Computed values

DFT-r2SCAN predicts that rhombohedral TaNbMoP3 in R3, rhombohedral has a mean atomic volume of 15.4 Å³ per atom.